Calculated properties

## SiN2 (Pa-3), Mg substituting for Si, 1 in 16
vdW-DF-cx results
remark: doubtful: it includes the strain energy of another functional's geometry
substitution energy: 4.47 eV

## Sc2V2O7 (C2/m), (010) surface, 13.3 Å film
r²SCAN+D3(BJ) results
electron affinity: 3.33 eV

## perovskite VYO₃ (No. 62), (100)-oriented surface, d_slab = 5.6 Å
HSE06 hybrid DFT results
electron affinity: 2.35 eV

## Fe₇V₆ (No. 166), (101̄1)-oriented surface, d_slab = 11.8 Å
SevenNet-0 (machine-learned potential) results
surface energy: 2.54 J/m2

## GaAgAuSc, (110)-oriented film, ≈9 Å thick, Ag → Li substitution at the outermost Ag sites
r2SCAN meta-GGA results
remark: doubtful: the average over energy may be far from the value at the Fermi level itself, and can even change the other way
density of states within about 0.2 eV of the Fermi level: 0.446 states/eV per atom

## Y2Rh2Au (P4/mbm), (100) surface, 10.7 Å film
r2SCAN meta-GGA results
mean distance to the nearest neighbour: 2.750 Å
distance between the film's outermost nuclei: 9.496 Å
shortest distance between two atoms: 2.665 Å

## TiZr₂HfSi₈ (No. 38), Hf_Zr×, 36-atom cell, chemical potentials of the pure elements
r²SCAN+SOC results
remark: doubtful: it includes the strain energy of another functional's geometry
defect formation energy: 0.31 eV

## SrNiAs2 (Cmcm), (100) surface, 8.7 Å film
DFT (PBEsol) results
calculated band gap: 0.00 eV

## CuKTe (No. 187)
SevenNet-l3i5 (machine-learned potential) results
lowest optical phonon at the zone centre (negative if imaginary): 69.45 cm⁻¹

## barium zinc oxysulfide (No. 29), (100)-oriented surface, d_slab = 12.5 Å
HSEsol results
electron affinity: 1.85 eV

## Au₂Pd₉Zr (No. 123), Ag_Au, 1 out of 4
HSE06 hybrid DFT results
density of states within about 0.4 eV of the Fermi level: 0.520 states/eV per atom

## inverse trirutile V₂WO₆, Ag_W, 1 out of 4
DFT (PBEsol) results
density of states within about 0.4 eV of the Fermi level: 0.494 states/eV per atom
spin polarisation near the Fermi level: 58.08 %
net spin moment of the cell: 10.71 μB
largest spin moment on one atom: 1.223 μB

## Pt₅Rh₆Ta (No. 65), Ag_Pt (site 2 of 3), 1 out of 15
r2SCAN meta-GGA results
density of states within about 0.4 eV of the Fermi level: 1.082 states/eV per atom

## Zn₂GeSi₂O₈ (No. 2), Vac_O× (site 4 of 4), 26-atom cell, chemical potentials of the pure elements
DFT (PBEsol) results
remark: doubtful: it relaxed to a cell whose proportions differ from the given one's by over 8%
defect formation energy: 3.62 eV

## Y2Se3 (R-3c), (10-11) surface, 11.7 Å film
HSE06 hybrid DFT results
electron affinity: 3.34 eV

## Sc₄AsTe₃ (No. 139), (100)-oriented surface, d_slab = 14.2 Å
DFT (PBEsol) results
work function: 3.40 eV